Calculated properties

DFT-r2SCAN predicts that AsSSc$_{2}$ (R-3m) has a product of λ and the phonons' mean square energy in r2SCAN, with any correction for spin-orbit coupling of 208 meV² and a logarithmic mean energy of the phonons that couple of 23.5 meV.
r2SCAN+U predicts that CuFe$_{2}$O$_{12}$V$_{3}$ (P-1) has a calculated least direct gap of 0.77 eV.
DFT-r2SCAN predicts that Mo$_{7}$Zr (Im-3m) has a bulk modulus of 243 GPa.
DFT-r2SCAN gives Cu$_{3}$Se$_{4}$Si (I-42m) a resistivity at 300 K of 44.4 μΩ cm.
r2SCAN, with PBEsol+U's ε∞ predicts that O$_{6}$Sc$_{3}$V (R-3) has a highest vibration at Γ, with the longitudinal shift of 719 cm⁻¹ and a static birefringence of 0.082.
r2SCAN+rVV10 gives AgMg2InTe4 (I-42m) a lattice thermal conductivity in its best direction at 300 K by the Boltzmann equation in r2SCAN of 2.53 W/(m K) and a rise in the lattice thermal conductivity in r2SCAN with dispersion forces at 300 K with one isotope of each element of 1.16 %.
r2SCAN+rVV10, from the Fermi surface predicts that Au4InSb3 (Cmmm) has a mean plasma frequency of 7.58 eV.
DFT-r2SCAN predicts that MnS$_{3}$V (P2$_{1}$/m) has a magnetic moment of 0.00 μB/atom.